DFT results

According to r2SCAN + T-matrix and Boltzmann transport, lead substituting for zinc (PbZn) in zincite (zinc oxide) (neutral, defect concentration 1 × 10²⁰ cm⁻³) (remark: this method missed its lab check) has an average defect scattering rate of 1.5 THz phonons from the force-constant difference alone of 23 ns⁻¹, an average defect scattering rate of 2 THz phonons from the force-constant difference alone of 140 ns⁻¹, an average defect scattering rate of 3 THz phonons from the force-constant difference alone of 50 ns⁻¹ and an average defect scattering rate of 4 THz phonons from the force-constant difference alone of 41 ns⁻¹. At the HSE06 (partly with r2SCAN force constants) + T-matrix and Boltzmann transport level, gold substituting for carbon (AuC) in 3C-silicon carbide (q = +1, n_def = 1 × 10²⁰ cm⁻³, no scattering by free carriers) (remark: the same calculation in r2SCAN missed its lab check on dopants that give free carriers; the defect's scattering is probably a little low; rough, as its electronic state depends on the k-points; the force constants are rough) shows an average defect scattering rate of 2 THz phonons from the force-constant difference alone of 0.25 ns⁻¹, an average defect scattering rate of 3 THz phonons from the force-constant difference alone of 1.7 ns⁻¹, an average defect scattering rate of 4 THz phonons from the force-constant difference alone of 8.1 ns⁻¹, an average defect scattering rate of 6 THz phonons from the force-constant difference alone of 210 ns⁻¹, an average defect scattering rate of 8 THz phonons from the force-constant difference alone of 160 ns⁻¹ and an average defect scattering rate of 12 THz phonons from the force-constant difference alone of 130 ns⁻¹. According to HSE06 (partly with r2SCAN force constants) + T-matrix and Boltzmann transport, iron in an interstitial position (Feᵢ) in cubic boron arsenide (#216) (defect charge +1, spin moment 3 μB, concentration 1·10²⁰ cm⁻³, neglecting scattering by free electrons and holes) (remark: the same calculation in r2SCAN missed its lab check on dopants that give free carriers; leaves out scattering by the defect's spin or reorientation; rough, as its electronic state depends on the k-points) has an average defect scattering rate of 1.5 THz phonons from the force-constant difference alone of 0.25 ns⁻¹, an average defect scattering rate of 2 THz phonons from the force-constant difference alone of 0.93 ns⁻¹, an average defect scattering rate of 3 THz phonons from the force-constant difference alone of 9.0 ns⁻¹, an average defect scattering rate of 4 THz phonons from the force-constant difference alone of 56 ns⁻¹, an average defect scattering rate of 6 THz phonons from the force-constant difference alone of 79 ns⁻¹ and an average defect scattering rate of 8 THz phonons from the force-constant difference alone of 75 ns⁻¹. At the r2SCAN + T-matrix and Boltzmann transport level, Ge on As's site in zinc-blende AlAs (F-43m) (charge +1, 2 unpaired electrons, no free-carrier scattering, 1e20 defects/cm³) (remark: this method missed its lab check on dopants that give free carriers; the defect's scattering is probably a little low; leaves out scattering by the defect's spin or reorientation; rough, as its electronic state depends on the k-points; sensitive to a small gap between the defect's levels) shows an average defect scattering rate of 0.5 THz phonons from the force-constant difference alone of 0.069 ns⁻¹, an average defect scattering rate of 1 THz phonons from the force-constant difference alone of 1.4 ns⁻¹, an average defect scattering rate of 1.5 THz phonons from the force-constant difference alone of 12 ns⁻¹, an average defect scattering rate of 2 THz phonons from the force-constant difference alone of 65 ns⁻¹, an average defect scattering rate of 3 THz phonons from the force-constant difference alone of 83 ns⁻¹ and an average defect scattering rate of 4 THz phonons from the force-constant difference alone of 82 ns⁻¹. According to r2SCAN + T-matrix and Boltzmann transport, strontium on a lattice site (SrGe) in diamond-cubic germanium (q = -2, Sr relaxed into a vacancy–Sr_i-like complex, phonon–electron scattering omitted, n_def = 1 × 10^20 cm^-3) (remark: this method missed its lab check on dopants that give free carriers; rough, as an atom is too loosely held to be harmonic) has an average defect scattering rate of 0.5 THz phonons from the force-constant difference alone of 0.39 ns⁻¹, an average defect scattering rate of 1 THz phonons from the force-constant difference alone of 110 ns⁻¹, an average defect scattering rate of 1.5 THz phonons from the force-constant difference alone of 64 ns⁻¹, an average defect scattering rate of 2 THz phonons from the force-constant difference alone of 140 ns⁻¹, an average defect scattering rate of 3 THz phonons from the force-constant difference alone of 110 ns⁻¹ and an average defect scattering rate of 4 THz phonons from the force-constant difference alone of 59 ns⁻¹. According to r2SCAN + T-matrix and Boltzmann transport, arsenic substituting for indium (AsIn) in zinc-blende indium phosphide (#216) (charge state +1, 1 unpaired electron, free-carrier scattering neglected, defect concentration 1 × 10²⁰ cm⁻³) (remark: this method missed its lab check on dopants that give free carriers; the defect's scattering is probably a little low; leaves out scattering by the defect's spin or reorientation) has an average defect scattering rate of 0.5 THz phonons from the force-constant difference alone of 0.26 ns⁻¹, an average defect scattering rate of 1 THz phonons from the force-constant difference alone of 7.3 ns⁻¹, an average defect scattering rate of 1.5 THz phonons from the force-constant difference alone of 69 ns⁻¹, an average defect scattering rate of 2 THz phonons from the force-constant difference alone of 41 ns⁻¹ and an average defect scattering rate of 3 THz phonons from the force-constant difference alone of 27 ns⁻¹. At the HSE06 (partly with r2SCAN force constants) + T-matrix and Boltzmann transport level, magnesium substituting for zirconium (MgZr) in monoclinic zirconia (#14) (q = -2, n_def = 1 × 10²⁰ cm⁻³, no scattering by free carriers) (remark: the same calculation in r2SCAN missed its lab check on dopants that give free carriers; the defect's scattering is probably a little low; the host's anharmonic force constants fit less well than usual) shows an average defect scattering rate of 6 THz phonons from the force-constant difference alone of 100 ns⁻¹. At the HSE06 (partly with r2SCAN force constants) + T-matrix and Boltzmann transport level, phosphorus in an interstitial position (Pᵢ) in m-hafnium oxide (q = +3, n_def = 1 × 10²⁰ cm⁻³, no scattering by free carriers) (remark: the same calculation in r2SCAN missed its lab check on dopants that give free carriers; the defect's scattering is probably a little low; the host's anharmonic force constants fit less well than usual) shows an average defect scattering rate of 1.5 THz phonons from the force-constant difference alone of 6.9 ns⁻¹, an average defect scattering rate of 2 THz phonons from the force-constant difference alone of 27 ns⁻¹, an average defect scattering rate of 3 THz phonons from the force-constant difference alone of 120 ns⁻¹, an average defect scattering rate of 4 THz phonons from the force-constant difference alone of 150 ns⁻¹, an average defect scattering rate of 6 THz phonons from the force-constant difference alone of 170 ns⁻¹ and an average defect scattering rate of 8 THz phonons from the force-constant difference alone of 200 ns⁻¹. At the PBEsol (partly with r2SCAN force constants) + T-matrix and Boltzmann transport level, cadmium substituting for silicon (CdSi) in zinc-blende GeSi (#216) (ordered model, q = -2, n_def = 1×10²⁰ cm⁻³, without phonon-carrier scattering) (remark: the same calculation in r2SCAN missed its lab check on dopants that give free carriers; the real, disordered material conducts heat much less well) shows an average defect scattering rate of 0.5 THz phonons from the force-constant difference alone of 0.027 ns⁻¹, an average defect scattering rate of 1 THz phonons from the force-constant difference alone of 0.48 ns⁻¹, an average defect scattering rate of 1.5 THz phonons from the force-constant difference alone of 4.1 ns⁻¹, an average defect scattering rate of 2 THz phonons from the force-constant difference alone of 140 ns⁻¹, an average defect scattering rate of 3 THz phonons from the force-constant difference alone of 82 ns⁻¹ and an average defect scattering rate of 4 THz phonons from the force-constant difference alone of 66 ns⁻¹. According to HSE06 (partly with r2SCAN force constants) + T-matrix and Boltzmann transport, chlorine substituting for oxygen (ClO) in tetragonal rutile tin dioxide (q = +1, n_def = 1 × 10²⁰ cm⁻³, no scattering by free carriers) (remark: the same calculation in r2SCAN missed its lab check on dopants that give free carriers; the defect's scattering is probably a little low; rough, as an atom is too loosely held to be harmonic) has an average defect scattering rate of 1.5 THz phonons from the force-constant difference alone of 2.8 ns⁻¹, an average defect scattering rate of 2 THz phonons from the force-constant difference alone of 3.0 ns⁻¹, an average defect scattering rate of 3 THz phonons from the force-constant difference alone of 41 ns⁻¹, an average defect scattering rate of 4 THz phonons from the force-constant difference alone of 41 ns⁻¹, an average defect scattering rate of 6 THz phonons from the force-constant difference alone of 59 ns⁻¹ and an average defect scattering rate of 8 THz phonons from the force-constant difference alone of 72 ns⁻¹. According to PBEsol (partly with r2SCAN force constants) + T-matrix and Boltzmann transport, iron substituting for gallium (FeGa) in monoclinic gallium oxide (octahedral Ga site, charge state +1, 2 unpaired electrons, no free-carrier scattering, 1×10²⁰ cm⁻³) (remark: the same calculation in r2SCAN missed its lab check on dopants that give free carriers; the defect's scattering is probably a little low; leaves out scattering by the defect's spin or reorientation; the change in the bonds probably reaches beyond the atoms calculated; the longest shear waves are probably too slow; sensitive to a small gap between the defect's levels) has an average defect scattering rate of 1 THz phonons from the force-constant difference alone of 0.099 ns⁻¹. According to r2SCAN + T-matrix and Boltzmann transport, zinc in an interstitial position (Znᵢ) in cubic aluminum phosphide (q = +2, n_def = 1 × 10²⁰ cm⁻³, no scattering by free carriers) (remark: this method missed its lab check on dopants that give free carriers; the defect's scattering is probably a little low) has an average defect scattering rate of 1 THz phonons from the force-constant difference alone of 0.013 ns⁻¹, an average defect scattering rate of 1.5 THz phonons from the force-constant difference alone of 0.093 ns⁻¹, an average defect scattering rate of 2 THz phonons from the force-constant difference alone of 0.46 ns⁻¹, an average defect scattering rate of 3 THz phonons from the force-constant difference alone of 8.9 ns⁻¹, an average defect scattering rate of 4 THz phonons from the force-constant difference alone of 52 ns⁻¹ and an average defect scattering rate of 6 THz phonons from the force-constant difference alone of 79 ns⁻¹.